| Compound | Symmetry | Theory | Result |
|---|---|---|---|
| KC$_{6}$OF$_{5}$·2H$_{2}$O | C2/c | r2SCAN+rVV10 | average QTAIM charge of K 0.90 e; average QTAIM charge of H 0.62 e; average QTAIM charge of C 0.63 e; average QTAIM charge of O -1.26 e; average QTAIM charge of F -0.67 e |
| Cs1 Cu3 Gd2 S5 | Cmcm | r2SCAN | average QTAIM charge of Cs 0.80 e; average QTAIM charge of Gd 1.88 e; average QTAIM charge of Cu 0.45 e; average QTAIM charge of S -1.18 e |
| Ag4 Ba2 Ga1 Sn3 | P$\bar{4}$m2 | r2SCAN | average QTAIM charge of Ba 1.28 e; average QTAIM charge of Ag -0.52 e; average QTAIM charge of Ga -0.03 e; average QTAIM charge of Sn -0.16 e |
| 2H-NaTaS$_{2}$ | - | r2SCAN | average QTAIM charge of Na 0.84 e; average QTAIM charge of Ta 1.62 e; average QTAIM charge of S -1.23 e |